Task: estimate the HSE06 at r²SCAN's lattice result for the N–N complex (N_O–N_O) in baddeleyite-type hafnium oxide (charge +1, at a 3-fold site of O, C1 symmetry).
Answer: d(N–N) at the defect 1.360 Å

Q: What does HSE06 give for interstitial Mn in wurtzite AlN in P63mc (remark: a lower state may be missing; this method missed its lab check)?
A: The max. stable charge state q is 3 e and the lowest stable charge state is -1 e.

Q: What does r²SCAN with HSE06 band edges give for a Be-for-Si substitution (Be_Si) in sinoite (disilicon dinitride oxide) (remark: a further charge may be stable)?
A: The max. stable charge state q is 0.00 e and the lowest stable charge state is -2 e.

Task: estimate the r²SCAN ΔSCF on r²SCAN+rVV10 geometries result for a Si atom (in H4NSi2; bonded to 3 H and N) of reacted trisilylamine (split into SiH2 (on N and Ta), 3 × H (on Ta) and H4NSi2 (on N and Ta)) on clean, distorted cubic TaN(100) surface (coverage 0.65 per nm²) (remark: not checked against measurements; the thin slab distorts; the surface is metastable, as it has a lower form; the slab is probably too thin, so it may be 0.4 eV off; other products may be lower).
Answer: Si 2p3/2 core-electron binding energy shift (ΔCEBE) relative to Si attached to 3 H and N in an isolated SiH3(NSi2H6) molecule, once the adsorbate-free surface's work function is added -2.43 eV, initial-state part of the Si 2p3/2 shift (relative to Si bonded to 3 H and N in gaseous SiH3(NSi2H6), after adding the adsorbate-free surface's work function) -0.06 eV and final-state (screening) part of the Si 2p3/2 shift (relative to Si bonded to 3 H and N in gaseous SiH3(NSi2H6), after adding the adsorbate-free surface's work function) -2.37 eV

Task: estimate the transition-state theory with Eckart tunneling on PW6B95-D3(BJ)//ωB97X-D3(BJ) result for the gas-phase ligand exchange Ru(C2H5)Cp(CO)2 + AlH(CH3)2 → RuHCp(CO)2 + Al(C2H5)(CH3)2 (remark: not checked against measurements).
Answer: common logarithm of the high-pressure limiting rate coefficient in cm³ molecule⁻¹ s⁻¹ at 100 °C -29.7, common logarithm of the high-pressure limiting rate coefficient in cm³ molecule⁻¹ s⁻¹ at 200 °C -26.7, common logarithm of the high-pressure limiting rate coefficient in cm³ molecule⁻¹ s⁻¹ at 300 °C -24.7 and common logarithm of the high-pressure limiting rate coefficient in cm³ molecule⁻¹ s⁻¹ at 400 °C -23.3

Q: What does LAK on r²SCAN geometries give for a Ga atom (with a share of the trapped electrons; neighbours O at 1.91, 1.92 and 1.94 Å; nearest metal Zn at 2.51 Å; 1.72 Å from the defect) at an O vacancy holding one H (charge -1; as H on metal; the missing O was bonded to 1 Ga and 2 Zn; nearest metals Zn at 1.6 Å, Ga at 1.7 Å, Zn at 2.1 Å, Zn at 2.8 Å and Zn at 3.7 Å) in amorphous InGaZnO4 of low density (5.24 g/cm³) (remark: such values missed their lab check; a learned potential made the glass; it may ionize in a larger cell; metals trap two of the electrons, and in HSE06 such forms are almost never as stable as charge +1)?
A: The C_Q(⁷¹Ga) is -19.8 MHz and the ηQ is 0.59.

Q: What does r²SCAN molecular dynamics give for the O recoil in silica (SiO2) (α-quartz structure, bonded to 2 Si, 180-atom cell at 0 K, kicked along [1 -0.75 -0.25 0.2], 66° from pointing at a bonded neighbour, on a line that passes 1.4 Å from the O atom 3.0 Å ahead) (remark: not checked against measurements)?
A: The stored energy of the relaxed damage for a recoil energy of 17.2 eV is 7.56 eV.

Task: estimate the r²SCAN+rVV10 on rev-vdW-DF2 geometries result for an ordered monolayer of the carboxylic acid C19H38O2 (R-COOH → RCOO* + ½ H2, R = octadecyl) on adsorbate-free Ag(111) surface (5.56 molecules per nm², 2 per cell) (remark: not checked against measurements).
Answer: energy of reaction per attached molecule starting from the unfunctionalised substrate and the gas (negative if downhill) -1.98 eV and work function of the bare surface 4.53 eV

Task: estimate the r2SCAN result for N at an interstitial site (N_i) in rhodium (Rh) in Fm-3m (most stable site, N next to 6 Rh, N taken from N2 gas) (remark: this method missed its lab check on heats of solution).
Answer: solution energy without ZPE correction 1.74 eV and E_sol (with ZPE) 1.75 eV

Task: estimate the DD-r²SCAN result for a vacancy on the B sublattice (V_B) in zincblende boron nitride (in its lowest form at each charge) (remark: not checked against measurements).
Answer: V_rel (q = 0) 1.3 Å3, slope of the defect formation energy versus biaxial strain in the (001) plane (tensile positive) for charge state 0 -52 meV/% and strain derivative of the defect formation energy under uniaxial tension along [110], charge state 0 -26 meV/%

Q: What does rev-vdW-DF2//r²SCAN+rVV10 give for the etch step (*Ge)2SiCl2 + HCl(g) → (*Ge)SiCl3 + *GeH (HCl breaking the Si-Ge back bond; once the site has reacted with 1 Cl2; Ge in place of three of the site's Si neighbours) on (2×1) Si(100) with Cl on every dimer atom, one each (1.18 nm² cell) (remark: r2SCAN+rVV10 missed its lab check on barriers; a lower path may exist; includes the strain of a crowded layer)?
A: The activation energy from the adsorbed state is 1.65 eV, the relative energy of the transition state, with the separated reactants as zero is 1.50 eV, the backward reaction barrier is 1.56 eV and the max_(i<j) (Ej − Ei) along the reaction path is 1.65 eV.

Task: estimate the r²SCAN+rVV10 result for one Ne atom in HfSiO4 in the amorphous state (at one cell's bottleneck, in a ring of 2 Hf, 4 Si and 6 O atoms, centred 1.85 Å from the nearest atom of the undisturbed glass, closest contact Ne to O 2.29 Å, at the transition state) (remark: a learned potential made the glass).
Answer: net Bader charge of the neon atom -0.04 e, largest atomic displacement u_max (glass atoms only) 0.45 Å and strain energy of the glass network 0.35 eV

Task: estimate the PBEsol + Boltzmann transport with a constant relaxation time result for Ta2Be in I4/mcm (r2SCAN structure) (remark: the same calculation in r2SCAN missed its lab check on Hall coefficients for a constant mean free path).
Answer: ordinary low-field Hall coefficient RH for B ∥ a at 295 K (negative for electrons) 1.02 ×10⁻¹⁰ m³/C, RH (ordinary, B → 0, B ∥ c, T = 295 K, negative if electron-like) 4.39 ×10⁻¹⁰ m³/C and direction-averaged ordinary low-field Hall coefficient RH at 295 K (negative for electrons) 2.15 ×10⁻¹⁰ m³/C

Task: estimate the HSE06 (partly with r²SCAN force constants) + T-matrix and Boltzmann transport result for P on Ge's site in zinc-blende GeSi in F-43m (ordered model, charge +1, no free-carrier scattering) (remark: the same calculation in r2SCAN missed its lab check on dopants that give free carriers; the real, disordered material conducts heat much less well).
Answer: number density of defects degrading the 300 K lattice thermal conductivity by 10% 2e+19 per cm³ and number density of defects degrading the 300 K lattice thermal conductivity by 50% 3.2e+20 per cm³

Q: What does r2SCAN give for zinc blende GaN with In on 33.3% of the cation sites (stress-free, one quasi-random Ga32In16N48 cell) (remark: not checked against measurements)?
A: The energy referenced to the wurtzite polymorph is 12.1 meV per formula unit.

Task: estimate the scalar-relativistic Hartree-Fock result for an isolated pair of neutral Ge atoms (lowest electronic state found, relative to the separate atoms) (remark: not checked against measurements).
Answer: energy relative to the separated atoms at R = 0.25 Å 10409.1 eV, energy relative to the separated atoms at R = 0.3 Å 6856.6 eV, energy relative to the separated atoms at R = 0.35 Å 4515.9 eV, energy relative to the separated atoms at R = 0.4 Å 3101.8 eV, energy relative to the separated atoms at R = 0.45 Å 2225.7 eV and energy relative to the separated atoms at R = 0.5 Å 1630.2 eV